An O atom (bonded to 1 In, 1 Ga and 1 Zn; 3.80 Å from the defect) at an O vacancy holding one H (charge +1; as H on metal; the missing O was bonded to 2 In, 1 Ga and 1 Zn; nearest metals In at 2.0 Å, Zn at 2.2 Å, In at 2.8 Å, Ga at 3.3 Å and Ga at 3.5 Å) in amorphous InGaZnO4 (cooled at 270 K/ps) was studied in LAK on r²SCAN geometries (remark: such values missed their lab check; a learned potential made the glass; includes a lasting rearrangement of the glass), where its electric quadrupole coupling constant C_Q of the O-17 nucleus equals 3.23 MHz.